First-principles data

Mo2 Nb1 Ta1 in P4/mmm; rSCAN; cell volume per atom: 17 Å³/atom
Sc2VZn in P4/mmm, on the lattice of Sc2NbZn; r2SCAN+rVV10; electronic DOS in a window of about ±0.2 eV centered on the Fermi energy: 1.044 states/eV per atom
Sc3 Se1 Te2 in P3̄m1, ε_[0001] = -3%, uniaxial; r2SCAN meta-GGA; cell parameter a: 4.098 Å; lattice parameter c: 9.713 Å; D_calc: 5.514 g/cc; average nearest-neighbour interatomic distance: 2.817 Å; smallest first-neighbour distance of selenium: 2.716 Å; distance from Se to its farthest first-shell neighbor: 2.716 Å
Ag1 Y1 in Pm3̄m; DFT (PBEsol); electron MFP at 300 K: 7.392 nm